crystal; case; theory; remark; result
a shorted capacitor of polar (Pca21) Hf0.5Zr0.5O2 (111) between Ru(0001) electrodes; 6 cation planes thick, ordered alloy, hcp Ru strained to fit the film, abrupt single-domain model, polarization counted from cubic fluorite, with In in place of all the outermost cations and 1/2 O removed for each outermost cation at its top interface, polarized toward the top interface; LDA on r2SCAN+rVV10 geometries; the same calculation in HSE06 missed its lab check; "electron barrier (interface that the polarization points away from) 1.57 eV; electron barrier (interface that the polarization points toward) 2.52 eV; hole barrier (interface that the polarization points away from) 2.38 eV; hole barrier (interface that the polarization points toward) 1.42 eV"
MFM capacitor at 0 V (ferroelectric: tetragonal P4mm BaTiO₃ (001), both electrodes: Al (001)); 17 cation planes thick, ending in BaO, fcc Al strained to fit the film, started as one domain, polarity named as it started; TASK on r2SCAN+rVV10 geometries; "the same calculation in HSE06 missed its lab check; the film split into two opposed domains, so its polarization and field are only means; an electrode reconstructed; sensitive to spin; carriers spilled into the film in r2SCAN+rVV10, so barriers and fields reflect a pinned band edge, not the interface; rough, as the potential in the film isn't linear"; "electron barrier (interface that the polarization points away from) -0.36 eV; electron barrier (interface that the polarization points toward) -0.39 eV; hole barrier (interface that the polarization points away from) 2.93 eV; hole barrier (interface that the polarization points toward) 2.96 eV"
a shorted capacitor of polar (Pca21) Hf0.5Zr0.5O2 (001) between Ti-ended TiN(111) electrodes; 8 cation planes thick, ordered alloy, rock-salt TiN strained to fit the film, abrupt single-domain model, polarization counted from cubic fluorite, with Ti in place of all the outermost cations at its top interface, polarized away from the top interface; PBEsol on r2SCAN+rVV10 geometries; "the same calculation in HSE06 missed its lab check; the film became distorted at an interface"; electron barrier (interface that the polarization points toward) 0.34 eV
Ir(111)/Pca2_1-Hf₀.₅Zr₀.₅O₂(111)/Ir(111) junction in short circuit; 6 cation planes thick, ordered alloy, fcc Ir strained to fit the film, abrupt single-domain model, polarization counted from cubic fluorite, with 1/2 H added for each outermost cation at its top interface, polarized toward the top interface; LDA on r2SCAN+rVV10 geometries; the same calculation in HSE06 missed its lab check; "electron barrier (interface that the polarization points away from) 1.75 eV; electron barrier (interface that the polarization points toward) 1.66 eV; hole barrier (interface that the polarization points away from) 2.23 eV; hole barrier (interface that the polarization points toward) 2.32 eV"
a shorted capacitor of tetragonal (P4mm) KNbO3 (001) between VN(001) electrodes; 17 cation planes thick, ending in KO, rock-salt VN strained to fit the film, started as one domain, polarity named as it started; spin-polarized r2SCAN+rVV10 on geometries relaxed without spin; "the same calculation in HSE06 missed its lab check; the film split into two opposed domains, so its polarization and field are only means; carriers spilled into the film in r2SCAN+rVV10, so barriers and fields reflect a pinned band edge, not the interface; rough, as the potential in the film isn't linear"; "electron barrier (interface that the polarization points away from) -0.52 eV; electron barrier (interface that the polarization points toward) -0.53 eV; hole barrier (interface that the polarization points away from) 2.45 eV; hole barrier (interface that the polarization points toward) 2.47 eV"
parallel-plate capacitor of wurtzite-type Al₀.₈₆B₀.₁₄N(0001) with both W(111) plates grounded; 8 cation layers thick, ordered alloy with zigzag minority-cation chains, bcc W strained to match the film, abrupt interfaces, single domain; LDA on r2SCAN+rVV10 geometries; the same calculation in HSE06 missed its lab check; "electron barrier (interface that the polarization points away from) 2.63 eV; electron barrier (interface that the polarization points toward) 2.00 eV; hole barrier (interface that the polarization points away from) 1.85 eV; hole barrier (interface that the polarization points toward) 2.48 eV"
TiC/o-HfO₂/TiC stack in short circuit ((001)-oriented Pca2_1 film, C-terminated (111) electrodes); 8 cation planes thick, rock-salt TiC strained to fit the film, single domain, polarization counted from cubic fluorite; PBEsol on r2SCAN+rVV10 geometries; "the same calculation in HSE06 missed its lab check; an electrode reconstructed; an interface reacted"; "electron barrier (interface that the polarization points away from) 1.56 eV; electron barrier (interface that the polarization points toward) 2.69 eV; hole barrier (interface that the polarization points away from) 2.93 eV; hole barrier (interface that the polarization points toward) 1.80 eV"
shorted MIM capacitor with a monoclinic (P21/c) HfO₂(001) dielectric and Pt(110) electrodes; 8-cation-layer film on the polar-phase lattice, 2-fold axis a parallel to the polar phase's long axis, fcc Pt coherently strained to the film, sharp interfaces, monodomain; RPBE on r2SCAN+rVV10 geometries; "the same calculation in HSE06 missed its lab check; the electrode is strained by up to 6.2%; an electrode reconstructed"; "electron barrier (mean of both interfaces) 2.06 eV; hole barrier (mean of both interfaces) 2.16 eV"